Calculations on tin incorporated on the germanium sublattice (6-fold site) in Ta10Ge7 [P-31m] (1 in 14) with HSE06 hybrid DFT yield a substitution energy of 2.5 eV.

With DFT-LDA, we obtain for Ni2ZnPb4 [C2/m] a density of states within about 0.4 eV of the Fermi level of 0.502 states/eV per atom.

With rev-vdW-DF2, we obtain for the (11-20) surface of Pd3AuSn6 [R-3m] (4.4 Å film) (remark: doubtful: it includes the strain energy of another functional's geometry) a surface energy of 0.7 J/m2.

Calculations on MnAl2Ga [P4_2/mnm] with PBEsol+SOC yield a theoretical band gap of 0.0 eV.

With AM05, we obtain for germanium incorporated on the aluminum sublattice (next to 4 As) in GaAl3P2As2 [P-4m2] (1 in 12) a substitution energy of 1.5 eV.

Calculations on VZnGa2 [I-4m2] with MVS yield a theoretical band gap of 0.0 eV.

With DFT-LDA, we obtain for a (11-20) slab of Ga4BP4Sb [R3m] (7.6 Å film) an electron affinity of 4.5 eV.

Calculations on Mn3Fe5 [Pmm2] with rev-vdW-DF2 yield a net magnetic moment of 0.0 μB/atom.

With GGA-PBEsol, we obtain for SrAg2Zn [R-3m] a density of states within about 0.4 eV of the Fermi level of 0.416 states/eV per atom.

Calculations on a (100) slab of YZn2Ga2 [P4/nmm] (8.1 Å film) with r2SCAN meta-GGA yield a mean distance to the nearest neighbour of 2.622 Å, a distance between the film's outermost nuclei of 6.604 Å and a shortest distance between two atoms of 2.444 Å.

With PBEsol+DMFT, we obtain for a (110) slab of Hf5MnRh4 [P4/mmm] (4.5 Å film) a largest lasting moment of a d shell in the paramagnet of 1.970 μB and a largest instantaneous moment of a d shell of 2.662 μB.

With GGA-PBEsol, we obtain for a neutral vacant gallium site (site 2 of 3) in Y2RuIr3Ga4 [P-4m2] (30-atom cell) a density of states within about 0.4 eV of the Fermi level of 0.614 states/eV per atom.

With HSE06 hybrid DFT, we obtain for a (010) slab of dibarium silicide [Pnma] (5.3 Å film) a theoretical band gap of 0.0 eV.

Calculations on zinc incorporated on the germanium sublattice in Ti3Ge [Pm-3n] (1 in 8) with r2SCAN meta-GGA yield a density of states within about 0.4 eV of the Fermi level of 1.298 states/eV per atom.

Calculations on titanium incorporated on the tantalum sublattice (4-fold site) in Ta3Si [P1] (1 in 24) with r²SCAN+D3(BJ)-ATM yield a density of states within about 0.4 eV of the Fermi level of 0.614 states/eV per atom.

With r2SCAN meta-GGA, we obtain for a neutral vacant selenium site in a sheet of Mg2SeI2 (35-atom cell, from the pure elements) a formation energy of 4.7 eV.

Calculations on antimony incorporated on the polonium sublattice in FrLiZnPo2 [I-4m2] (1 in 10) with GGA-PBEsol yield a net spin moment of the cell of 0.964 μB and a largest spin moment on one atom of 0.235 μB.

With HSE06 hybrid DFT, we obtain for Ga2Al4AsSb5 [Pmm2] a theoretical widest gap near the Fermi level of 1.261 eV and a theoretical gap between filled and empty levels of 1.261 eV.

Calculations on arsenic incorporated on the sulfur sublattice (site 2 of 3) in Y3CuSiS7 [P6_3] (1 in 14) with DFT-LDA (remark: doubtful) yield a net spin moment of the cell of 0.000 μB and a largest spin moment on one atom of 0.000 μB.

Calculations on a (100) slab of Pt7SnSb2 [I4/mmm] (7.9 Å film) with BEEF-vdW (remark: doubtful: it includes the strain energy of another functional's geometry) yield a surface energy of 1.2 J/m2.

With r²SCAN-L, we obtain for SnPtS3Se [Cm] a theoretical band gap of 1.3 eV.

With HISS, we obtain for a neutral carbon self-interstitial in HfZrCS [P-3m1] (32-atom cell) a density of states within about 0.4 eV of the Fermi level of 0.192 states/eV per atom.

With BEEF-vdW, we obtain for a (001) slab of VPd [P4/nmm] (5.9 Å film) a surface energy of 1.4 J/m2.

Calculations on a (010) slab of lithium cyanide [Pnma] (9.1 Å film) with PBEsol+D3(BJ) (remark: doubtful: it includes the strain energy of another functional's geometry) yield a surface energy of 0.3 J/m2.